DFT results

DFT-r2SCAN predicts that Ti$_4$TaFe in C2/m, #12 has an E$_{form}$ of -0.01 eV per atom.
DFT-r2SCAN gives PdRu$_2$O$_6$ in P321, #150 an E$_{form}$ of -0.93 eV per atom.
DFT-r2SCAN predicts that MgRu$_5$Si$_4$ in P4/mmm, #123 has an E$_{form}$ of -0.57 eV per atom.
DFT-r2SCAN gives BaTiF$_6$ (barium hexafluorotitanate) in Fm$\bar{3}$m, #225 an E$_{form}$ of -3.90 eV per atom.
DFT-r2SCAN gives LaAgIn in P-6m2 an E$_{form}$ of -0.53 eV per atom.
DFT-r2SCAN predicts that Y$_2$Fe in C2/m, #12 has an E$_{form}$ of 0.09 eV per atom.
r²SCAN+rVV10 predicts that RbKSnSe$_2$S in P$\bar{1}$, #2 has an E$_{form}$ of -1.08 eV per atom.
DFT-r2SCAN gives ZrAuZn in P63/mmc an E$_{form}$ of -0.54 eV per atom.
DFT-r2SCAN predicts that Y$_2$Rh$_3$IrGe$_4$ in P$\bar{4}$m2, #115 has an E$_{form}$ of -0.93 eV per atom.
DFT-r2SCAN gives RbNb2PS10 in Pc an E$_{form}$ of -0.87 eV per atom.
DFT-r2SCAN predicts that Y$_2$Co$_2$In in C2/c, #15 has an E$_{form}$ of -0.25 eV per atom.
r²SCAN+rVV10 predicts that C$_{20}$H$_{14}$S$_2$ in P$\bar{1}$, #2 has an E$_{form}$ of 0.05 eV per atom.
DFT-r2SCAN predicts that ScNbNi$_2$Sn$_2$ in R3m, #160 has an E$_{form}$ of -0.58 eV per atom.
r²SCAN+rVV10 gives Hf$_3$TeBr$_7$ in Cm, #8 an E$_{form}$ of -1.39 eV per atom.
r²SCAN+rVV10 predicts that Cs$_2$Li$_2$TiSe$_4$ in C222, #21 has an E$_{form}$ of -1.51 eV per atom.
DFT-r2SCAN gives Nb$_4$ZnGe in P4/mcc, #124 an E$_{form}$ of -0.24 eV per atom.
r²SCAN+U gives BaFe$_2$(PO$_4$)$_2$ in P1, #1 an E$_{form}$ of -2.53 eV per atom.
DFT-r2SCAN predicts that Zr$_2$Fe$_3$Ga$_4$ in Fmmm, #69 has an E$_{form}$ of -0.37 eV per atom.
DFT-r2SCAN predicts that ScZn2Si in P4/mmm has an E$_{form}$ of -0.40 eV per atom.
r²SCAN+rVV10 predicts that RbAgRhCl$_6$ in P312, #149 has an E$_{form}$ of -1.08 eV per atom.
DFT-r2SCAN predicts that PtCu2Au5 in Pbam has an E$_{form}$ of -0.04 eV per atom.
DFT-r2SCAN gives SrScPd2Al4 in Amm2 an E$_{form}$ of -0.65 eV per atom.
r²SCAN+rVV10 predicts that Rb$_2$AgCaCl$_6$ in P4/mmm, #123 has an E$_{form}$ of -1.96 eV per atom.
r²SCAN+rVV10 predicts that C$_8$H$_{18}$Cd$_2$Cl$_4$N$_2$O$_6$ in P2$_1$/c, #14 has an E$_{form}$ of -0.68 eV per atom.
DFT-r2SCAN gives Zr$_5$Fe$_4$Pd in P4/mmm, #123 an E$_{form}$ of -0.16 eV per atom.
DFT-r2SCAN predicts that ScTaCr4 in F-43m has an E$_{form}$ of 0.18 eV per atom.
r²SCAN+rVV10 predicts that C15H12Cl4N4S4 in C2/c has an E$_{form}$ of -0.01 eV per atom.
r²SCAN+U gives CrCl$_2$ (chromium(II) chloride) in P2$_1$/c, #14 an E$_{form}$ of -1.35 eV per atom. When CrCl2 (Pnnm) is measured, the formation enthalpy is -94.56 kcal/mol (298 K).
r²SCAN+rVV10 gives GeSb$_3$Te$_6$ in P2$_1$/m, #11 an E$_{form}$ of -0.05 eV per atom.
DFT-r2SCAN predicts that CsCu$_4$S$_3$ in P4/mmm, #123 has an E$_{form}$ of -0.53 eV per atom.
DFT-r2SCAN gives EuTiF$_6$ in Fm$\bar{3}$m, #225 an E$_{form}$ of -3.89 eV per atom.
r²SCAN+U gives Na$_4$CoO$_3$ in Cc, #9 an E$_{form}$ of -1.42 eV per atom.